Computed values

We ran PBE+U on K3CoF6 [Fm-3m] and found that its maximum site-projected spin moment is 3.233 μB.